Formula; Symmetry; Case; Method; Remark; Result; expt.
calcium osmium bismuth oxide (Ca2OsBiO6); R-3; -; PBEsol+SOC; -; "largest on-site spin moment 1.643 Bohr magnetons; max. abs. orbital moment on a single atom 0.122 Bohr magnetons"; -
Bi1 Ca2 Cd1 P1; Cmc2_1; -; DFT-r2SCAN; -; "onset energy of strong light absorption (abs. coeff. 10/μm) 1.994 eV; reflectivity R(λ = 589 nm) 38.57 %; index of refraction at 589 nm 4.194; extinction coefficient k at 589 nm 0.575; index of refraction at 193 nm 1.085; extinction coefficient k at 193 nm 1.874"; -
lanthanum scandium gallium nitride (La2Sc3GaN6); Pm; -; DFT-PBEsol; doubtful: the gap is so narrow that the bands may be inverted; m_h* (harmonic average over directions) 0.978 m_e; -
Nb3TaVN5; Cm; +2% biaxial strain in the (001) plane; PET-OMAD-S (machine-learned potential); -; "E_strain 14.72 meV per atom; avg. in-plane stress (+ = tension) 11.21 GPa"; -
intermetallic AuIn; Pnma; uniaxial [100] strain of +2.4%; r²SCAN+SOC; doubtful; E_strain 1.988 meV per atom; -
hafnium oxide (HfO2); P4_2/nmc; -; DFT-r2SCAN; -; "theoretical density 10.65 g/cm^3; mean nearest-neighbour (NN) spacing 2.051 Å; lattice parameter a 3.561 Å; c-axis lattice parameter 5.174 Å; shortest Hf nearest-neighbor distance 2.051 Å"; HfO2 (phase not stated): density 10.2 g/cm³
intermetallic HfNi2Zn; P4/mmm; -; rVV10; -; volume 14.5 Å³/atom; -
barium lead selenide (BaPbSe3); I4/mcm; -; DFT-HSE06; -; DOS within ~0.2 eV of E_F 0.044 states/eV per atom; -